DFT results

Compound; Symmetry; Method; Surface formation energy [J m-2]
MgB2C2(100) slab; Pmc21, orthorhombic; r²SCAN; 1.4
Tc4Ti4Si7(100) slab; I4/mmm, tetragonal; r²SCAN; 1.9